Calculated properties

crystal & space group & system & functional & remark & ²⁹Si Fermi contact term [MHz] & b(²⁹Si) (A∥ = a + 2b) [MHz] \\
\hline
diamond cubic Si & Fd-3m & Au on Si's site next to interstitial Na, charge +1, spin 1/2, about Cs symmetry, nucleus: Si with 3 Si at 2.33 to 2.36 Å and 1 Au at 2.42 Å, with the most spin, mean of 2 alike & DD-PBE0 on HSE06 geometries & the ground state is unsure; the isotropic part lacks core polarization & -47.3 & -20.4 \\
4H-carborundum & P6$_3$mc & Rh on the Si site, 4H polytype, charge -1, spin 1, on the hexagonal site of Si, about Cs symmetry, nucleus: Si with 4 C at 1.85 to 1.89 Å, 3.08 Å from the atom with the most spin, mean of 2 alike & DD-PBE0 on HSE06 geometries & the ground state is unsure; the isotropic part lacks core polarization & -8.75 & -0.43 \\